DFT results

monoclinic Ca3TeO6 (P21/c, #14)
functional: HSE06, of the electrons alone, at long wavelengths
birefringence: 0.018
refractive index: 1.809

PrHfF7 (P21)
functional: r²SCAN0, of the electrons alone, at long wavelengths
birefringence: 0.007
refractive index: 1.433

HfSiO4 (I41/amd)
functional: r²SCAN, of the electrons alone, at long wavelengths
birefringence: 0.053
refractive index: 1.924

monoclinic Li4V7O12 (P21, #4)
functional: HSE06, on the structure from r²SCAN+U, of the electrons alone, at long wavelengths
birefringence: 0.622
refractive index: 2.431

orthorhombic LiZnAsO4·H2O (Pna21, #33)
functional: r²SCANh, of the electrons alone, at long wavelengths
birefringence: 0.033
refractive index: 1.597

orthorhombic RbBF4 (Pnma)
functional: HSE06, of the electrons alone, at long wavelengths
birefringence: 0.002
refractive index: 1.325
measured: refractive index 1.333 (at 589 nm)

cubic BaSnO3
functional: r²SCANh, of the electrons alone, at long wavelengths
birefringence: 0.000
refractive index: 2.025
measured: refractive index 2.09 (cubic perovskite, single crystal, at 600 nm)

AgInW2O8 (P2/c)
functional: HSE06, of the electrons alone, at long wavelengths
birefringence: 0.105
refractive index: 2.079